Computed values

Compound	Space group	System	Theory	Remark	Result	lab value
HfZr3Ti4N4	Pm	neutral N vacancy (next to 5 Ti and 1 Zr), 24-atom cell	GGA-PBEsol	-	near-Fermi-level density of states (DOS, window half-width ≈ 0.4 eV) 0.636 states/eV per atom	-
Si3Ge	Fmm2	-	GGA-PBEsol	-	highest Gamma-point phonon wavenumber of the calculated cell 500.0 cm^-1; ΔE_mix vs. I4/mmm Si and I4/mmm Ge 12.44 meV per atom	-
Rb3HCl2	-	(11-20)-oriented film, approx. thickness: 9 Å, orientation: {110} (parent cubic basis)	r²SCAN	-	CBM depth below vacuum 0.59 eV	-
rubidium silver iodide RbAgI2	I-4m2	Br dopant on an I site (Br_I), substituted fraction x = 1/18	HSE06	-	calculated widest DOS gap near the Fermi level E_F 3.264 eV; calculated energy of the lowest unoccupied state relative to the highest occupied state 3.264 eV	-
Zr3S2Te4	R3	-	r2SCAN+D3(BJ)	-	calculated bandgap 0.00 eV	-
Pt2PdZn4	I4/mmm	neutral Pd vacancy, 28-atom cell	GGA-PBEsol	-	near-Fermi-level density of states (DOS, window half-width ≈ 0.4 eV) 0.269 states/eV per atom	-
BeSe	P-3m1	-	sX-LDA	-	electron effective mass m* 0.46 m_e	-
intermetallic IrSn	P-3m1	W dopant on a Sn site (W_Sn), substituted fraction x = 1/18	SOGGA11	-	near-Fermi-level density of states (DOS, window half-width ≈ 0.4 eV) 0.410 states/eV per atom	-
lanthanum cobalt germanide LaCoGe3	I4mm	(100)-oriented surface, 6.5 Å thick layer	HSE06	-	near-Fermi-level density of states (DOS, window half-width ≈ 0.2 eV) 0.299 states/eV per atom	-
intermetallic Sc2Cu2In	P4/mbm	(100)-oriented surface, 14.3 Å thick layer	AM05	-	work function Φ 2.94 eV	-
zirconium titanium sulfide Zr3Ti2S10	C2/m	nanosheet, 1 monolayer	rVV10	-	harmonic average of the effective mass of holes over crystal directions 0.230 m_e	-
Ta4Al2CN	P-3m1	(11-20) surface, 6.0 Å film	HISS	-	calculated bandgap 0.00 eV	-
YScPt2	Fm-3m	Mn substituting for Sc, 1 in 8	SCAN+rVV10	-	near-Fermi-level density of states (DOS, window half-width ≈ 0.4 eV) 0.497 states/eV per atom; electron spin polarization in an energy window around E_F -1.04 %; net μ_spin per cell 4.695 μB; highest spin moment of any atom 4.368 μB	-
intermetallic Mn2Al	I4/mmm	Co dopant on a Mn site (Co_Mn), substituted fraction x = 1/18	r²SCAN	-	substitution energy E_sub 0.07 eV	-
TaSiC2	Cm	-	r2SCAN+SOC	-	near-Fermi-level density of states (DOS, window half-width ≈ 0.2 eV) 0.313 states/eV per atom	-
lanthanum bismuth oxide LaBiO4	P2_1/c	F dopant on an O site (F_O) (site 4 of 4), substituted fraction x = 1/16	r²SCAN	-	substitution energy E_sub -1.59 eV	-
alpha-arsenic telluride	-	Y dopant on a Te site (Y_Te) (site 3 of 3), substituted fraction x = 1/18	r2SCAN+D3(BJ)	-	calculated widest DOS gap near the Fermi level E_F 0.568 eV; calculated energy of the lowest unoccupied state relative to the highest occupied state 0.000 eV	undoped As2Te3 (C2/m): band gap 1.0 eV (298 K)
potassium vanadium bromide K2VBr6	-	(111)-oriented film, thickness: approx. 12 Å, indexing: ordered cell, substitution: Rb for outermost K	r²SCAN	-	net spin moment 0.11 μB/atom	-
TiZrSe3Te	P3m1	neutral Te vacancy (V_Te), 54-atom cell, μ_i = μ_i(pure element)	LDA	doubtful: it includes the strain energy of another functional's geometry	E_form 2.10 eV	-
Hf2NbTe2	I4/mmm	-	r2SCAN+D3(BJ)	-	near-Fermi-level density of states (DOS, window half-width ≈ 0.2 eV) 0.443 states/eV per atom	-
NaH3O2	Pbca	neutral H vacancy (V_H) (site 3 of 3), 48-atom simulation cell	LDA	doubtful: differences from other cells or methods may come from unequal k-meshes, smearings or other settings	highest spin moment of any atom 0.435 μB	-
intermetallic Mg7CdRh4	C2	pair in the middle configuration	LDA	doubtful: it includes the strain energy of another functional's geometry	pairwise interaction energy ΔE_int (positive = repulsive) 0.021 eV	-
Ga3AlAs2Sb2	Cm	-	SevenNet-l3i5 (machine-learned potential)	-	θ_D from the mean sound velocity 239.5 K	-
lithium tetraiodogallate	I-4	Hg dopant on a Ga site (Hg_Ga), substituted fraction x = 1/5	GAM	-	net μ_spin per cell 1 μB; highest spin moment of any atom 0.106 μB	-
Rb4SeTe	R-3m	-	HSE06	-	calculated bandgap 2.55 eV	-
magnesium cadmium zinc telluride MgCdZn3Te5	Imm2	-	r2SCAN+SOC	doubtful: it includes the strain energy of another functional's geometry	ΔH_f -0.64 eV per atom	-
triiron silicide	P6_3/mmc	In dopant on a Si site (In_Si), x_In = 16.7%	r²SCAN	-	near-Fermi-level density of states (DOS, window half-width ≈ 0.4 eV) 0.587 states/eV per atom; electron spin polarization in an energy window around E_F -32.32 %; net μ_spin per cell 44.21 μB; highest spin moment of any atom 2.576 μB	-
Sc2Y2Ge2N	I4/mmm	(100)-oriented surface, 4.3 Å thick layer	GGA-PBEsol	-	work function Φ 2.82 eV	-
Heusler SnMnNi2	-	(110)-oriented surface, 6.3 Å thick layer	r²SCAN	-	near-Fermi-level density of states (DOS, window half-width ≈ 0.2 eV) 0.460 states/eV per atom; electron spin polarization in an energy window around E_F -22.34 %; highest spin moment of any atom 4.037 μB	-
cesium sodium thallium fluoride Cs2NaTlF6	Fm-3m	Au dopant on a Tl site (Au_Tl), substituted fraction x = 1/4	HSE06	-	calculated energy of the lowest unoccupied state relative to the highest occupied state 3.079 eV; net μ_spin per cell 2 μB; highest spin moment of any atom 1.128 μB	-
intermetallic ZrPdSn	Pnma	(001)-oriented surface, 11.8 Å thick layer	HSE12s	doubtful: it includes the strain energy of another functional's geometry	surface energy σ 1.61 J/m2	-
zinc oxide	I4/m	(110)-oriented surface, 11.6 Å thick layer	r²SCAN	-	ionization potential 6.03 eV	ZnO (P63mc): ionisation energy 7.92 eV